formula	space group	system	theory	remark	result	expt.
FePtB (iron platinum boride)	No. 8	-	PBE	-	electronic density of states near the Fermi level (within about 0.4 eV) 0.677 states/eV per atom; spin polarization near the Fermi level -39.00 %; largest atomic spin magnetic moment 2.430 μ_B	-
Sc5Ge3	P63/mcm	-	r2SCAN	-	electronic density of states near the Fermi level (within about 0.4 eV) 0.564 states/eV per atom	-
Y10Ge3Si3	P-62m	-1.5% uniaxial strain along [0001]	PBEsol	doubtful: the average over energy may be far from the value at the Fermi level itself, and can even change the other way	electronic density of states near the Fermi level (within about 0.4 eV) 0.672 states/eV per atom	-
Cu4BiAs3S4	No. 6	+1.6% biaxial strain in the (001) plane	PBEsol	doubtful: the average over energy may be far from the value at the Fermi level itself, and can even change the other way	electronic density of states near the Fermi level (within about 0.4 eV) 0.132 states/eV per atom	-
Hg6S5Se	P-3m1	-	PBE	doubtful	electronic density of states near the Fermi level (within about 0.4 eV) 0.312 states/eV per atom	-
Ni3ZnO4 (nickel zinc oxide)	No. 223	-	r2SCAN	-	electronic density of states near the Fermi level (within about 0.4 eV) 0.251 states/eV per atom	-
intermetallic AuCu5Sn6	No. 12	-1.5% biaxial strain in the (010) plane	BLYP	-	electronic density of states near the Fermi level (within about 0.4 eV) 0.380 states/eV per atom	-
Ca3ZnCu2O6 (calcium zinc copper oxide)	No. 10	on the lattice of Ca3CdCu2O6	PBE	-	electronic density of states near the Fermi level (within about 0.4 eV) 0.162 states/eV per atom	-
spinel zinc ferrite	No. 227	no spin	WC	doubtful	electronic density of states near the Fermi level (within about 0.4 eV) 1.162 states/eV per atom	-
intermetallic LaIr3	No. 166	at 4 GPa	r2SCAN	-	electronic density of states near the Fermi level (within about 0.4 eV) 0.817 states/eV per atom	-
FeTe	Cmme	-1.2% biaxial strain in the (001) plane	rev-vdW-DF2	-	electronic density of states near the Fermi level (within about 0.4 eV) 0.836 states/eV per atom; largest atomic spin magnetic moment 1.755 μ_B; energy relative to the unstrained structure 2.239 meV per atom; average in-plane stress (σ_xx + σ_yy)/2 (tensile > 0) -1.309 GPa	unstrained FeTe (P4/nmm): ordered moment = 2 μB (for Fe, approximate value, slight excess Fe, neutron diffraction)
InGaSbAs	No. 8	-	LDA	-	electronic density of states near the Fermi level (within about 0.4 eV) 0.079 states/eV per atom	-
Co3Ni2Si10	Immm	-	r2SCAN	-	electronic density of states near the Fermi level (within about 0.4 eV) 0.197 states/eV per atom	-
HfTi7Si8 (hafnium titanium silicide)	No. 6	-1% uniaxial strain along [010]	r2SCAN	-	electronic density of states near the Fermi level (within about 0.4 eV) 0.364 states/eV per atom; energy relative to the unstrained structure 1.120 meV per atom; uniaxial normal stress (compression negative) -2.195 GPa	-
GeSi14C	No. 156	+1.6% uniaxial strain along [11-20]	r2SCAN	-	electronic density of states near the Fermi level (within about 0.4 eV) 0.057 states/eV per atom	-
TaSi5Ge6	No. 115	at 4 GPa	vdW-DF	-	electronic density of states near the Fermi level (within about 0.4 eV) 0.303 states/eV per atom	-
B2 MnAu	-	-	RPBE	-	electronic density of states near the Fermi level (within about 0.4 eV) 0.570 states/eV per atom; largest atomic spin magnetic moment 3.892 μ_B	MnAu (body-centred tetragonal, c/a < 1, P4/mmm): ordered moment = 4.2 μB (for Mn)
hcp lithium	-	-	PBE+D3(BJ)	-	electronic density of states near the Fermi level (within about 0.4 eV) 0.446 states/eV per atom; shear modulus (VRH average) 6.11 GPa; VRH Young's modulus 16.21 GPa; structural energy difference ΔE relative to the bcc phase -4.32 meV per atom; ν_H 0.326; v_L (polycrystal) 6.239 km s⁻¹	Li (Im-3m): Poisson's ratio = 0.362; Li (bcc, Im-3m): Young's modulus = 11.7 GPa; Li (phase not stated): shear modulus = 4.2 GPa (83 K, low reliability), longitudinal speed of sound = 6030 m/s (83 K)
intermetallic WMoAl10	No. 149	-0.5% uniaxial strain along [1-100]	PBE	-	electronic density of states near the Fermi level (within about 0.4 eV) 0.193 states/eV per atom; energy relative to the unstrained structure 0.272 meV per atom; uniaxial normal stress (compression negative) -1.065 GPa	-
Sc10Ge3Si3	No. 189	-	PBE	-	electronic density of states near the Fermi level (within about 0.4 eV) 0.682 states/eV per atom	-
Ti2Sn2S5Se3	No. 6	-2.4% uniaxial strain along [100]	rev-vdW-DF2	-	electronic density of states near the Fermi level (within about 0.4 eV) 0.297 states/eV per atom; energy relative to the unstrained structure 4.007 meV per atom; uniaxial normal stress (compression negative) -2.300 GPa	-
intermetallic Fe5Co4Pt2Ni3	No. 99	+3% uniaxial strain along [001], other dimensions held	PBE	-	electronic density of states near the Fermi level (within about 0.4 eV) 1.017 states/eV per atom; spin polarization near the Fermi level -60.05 %; largest atomic spin magnetic moment 2.858 μ_B; uniaxial normal stress (compression negative) 6.246 GPa	-
HfTi2W3N6 (hafnium titanium tungsten nitride)	No. 156	+2% biaxial strain in the (0001) plane, other dimensions held	vdW-DF	-	electronic density of states near the Fermi level (within about 0.4 eV) 0.410 states/eV per atom	-
beta-cobalt	-	-	LDA	doubtful	electronic density of states near the Fermi level (within about 0.4 eV) 2.256 states/eV per atom	-